The (010) surface of V3C (space group Cmcm) (12.6 Å film) was studied in PBEsol, where its calculated band gap equals 0.0 eV.

The (110) surface of TaNbNi (space group Fmmm) (6.3 Å film) was studied in PET-OMat-S (machine-learned potential), where its surface formation energy equals 2.5 J/m^2.